Computed values

We ran r²SCAN+rVV10 on a freestanding (110)-oriented tetragonal ZrO$_2$ (P42/nmc) thin film with a thickness of 6 cation layers (Miller indices referred to a 3.6 × 3.6 × 5.2 Å cell, 2×1 surface cell, clean surfaces, symmetry-constrained) (remark: the same calculation in HSE06 missed its lab check; keeps its phase only while its symmetry is held; the k-mesh can miss a band edge) and found that its ionisation energy from the bulk band edge (mean of both faces) is 8.49 eV.
When the reaction O-H* + AlMe2(OiPr) → O-AlMe2* + iPrOH (AlMe2(OiPr) = isopropoxodimethylaluminium) at a full inhibitor layer of (dimethylamino)trimethylsilane (bound by SiMe3(NMe2) + H* → SiC3H9* + C2H7N; 2.7 per nm²) on amorphous Al2O3 with 7.2 OH per nm² (1.11 nm² cell, gas at 10 Pa) is calculated with transition-state theory on ωB97M-V//r²SCAN+rVV10 (remark: not checked against measurements; one patch of a glass that a learned potential made; the slab has a lower form; with estimated vibrations), the Arrhenius activation energy for product desorption into the gas phase at 250 °C is 0.94 eV and the log10 k$_{des}$ (k$_{des}$ in s⁻¹) for the gaseous product at 250 °C is 9.0.
We ran PBEsol on polar orthorhombic (Pca21) HfO$_2$ with 75% Zr on the cation sites, the dopants filling adjacent cation planes in turn, normal to the b axis (unstrained Zr$_{24}$Hf$_8$O$_{64}$ supercell) and found that its a is 5.249 Å, its cell length b is 5.043 Å and its unit-cell edge c is 5.063 Å.
When the Ti–O bond-breaking reaction between HF$_2$⁻ and Ti(OH)$_3$-OSi(OH)$_3$ (titanium silicate in the cluster approximation) under aqueous conditions (3 added explicit waters, c(etchant) = 1 mol/L, via initial addition of the new group to the metal) is calculated with PBE0-D3(BJ)/SMD//B3LYP-D4 (remark: this method missed its lab check; includes the metal's uptake of water; the metal may hold too few waters; forms with a further bridge, which can be much lower, were left out), the ΔG(separated reactants → reactant complex) at 25 °C is -14.7 kJ/mol, the Gibbs free energy change at 25 °C from the separated reactants to transition state 1 (Ti-F bond-forming step) is 6.3 kJ/mol, the ΔG for forming the first intermediate, with the bond unbroken and a new non-water ligand on the metal, from the separate reactants at 25 °C is -29.7 kJ/mol, the ΔG(separated reactants → transition state 2) for forming the Ti–F bond at 25 °C is -8.5 kJ/mol, the G(INT2) − G(separated reactants) at 25 °C (bond intact, new non-aqua ligand on the metal) is -50.3 kJ/mol and the ΔG‡ of TS3 (step with 2 H transfers) with respect to the separated reactants at 25 °C is -5.1 kJ/mol.